Calculations on the (20-21) S3SbSc4 surface [P6_3/mmc] with r2SCAN yield a surface energy per unit area of 1.0 J/m2.

Calculations on the (110) NV8 surface [P4_2/mnm] with r2SCAN yield a surface energy per unit area of 2.7 J/m2.

Calculations on rhombohedral BiAlO3 [R3c] with r²SCANh yield a cell volume per atom of 11 Å³/atom.

With r2SCAN, we obtain for C14 Laves phase ScTc2 a rigidity modulus of 34 GPa and a tensile modulus of 95 GPa.

With HSE06, we obtain for CaF4Mg [C2/c] a calculated E_g^dir of 9.33 eV.

Calculations on Heusler Co2MnSb [Fm-3m] with r2SCAN yield a rigidity modulus of 89 GPa and a tensile modulus of 231 GPa.

With PBEsol+U+V, we obtain for Fe13O30Ti7 [P1] (element: Fe) a mean Hubbard parameter U from linear-response calculations of 7.04 eV, an average intersite interaction V with the ligands from linear-response theory of 1.03 eV and a d-projected weight at the valence-band maximum (VBM) within PBEsol+U+V of 45 %.

With r2SCAN, we obtain for NaScHfO4 [Pmc21] a bulk modulus B_0 of 127 GPa.